When the neutral Zn_i defect in Zn6STe5 in #6 (24-atom cell, from the pure elements) is calculated with HSE06 (remark: doubtful: it includes the strain energy of another functional's geometry), the defect formation energy is 2.68 eV. When the (100) surface of BeZnGe2As4 in #121 (13.8 Å film) is calculated with HISS, the VBM depth below vacuum is 4.75 eV. When the (11-20) surface of Ni3Si4 in R-3m (7.2 Å film) is calculated with r²SCAN, the density of states N(E) averaged over approximately EF ± 0.2 eV is 0.403 states/eV per atom. When Hf2Ta4Si3Ge in #38 is calculated with r²SCAN, the bulk modulus K is 196 GPa.